MoVSi2 [Cmmm], on the lattice of TiVSi2
functional: LAK
total density of states (TDOS) at EF: 0.737 states/eV per atom
average band velocity magnitude at EF: 5.058 10⁵ m/s

NbTiO₄ [I-4m2, #119], P = 7.5 GPa
functional: rSCAN
total density of states (TDOS) at EF: 0.651 states/eV per atom

Bi2Te3-type In₂Te₃, keeping the Sb₂Te₃ lattice
functional: DFT-LDA
total density of states (TDOS) at EF: 0.323 states/eV per atom

Cu₆PtNi [Fm-3m, #225]
functional: DFT (PBE)
total density of states (TDOS) at EF: 0.510 states/eV per atom
Hill-averaged shear modulus GH: 52.38 GPa
Young's modulus E in the Hill approximation: 141.8 GPa
stiffness matrix element C11: 197.6 GPa
stiffness matrix element C12: 143.5 GPa
stiffness matrix element C44: 81.34 GPa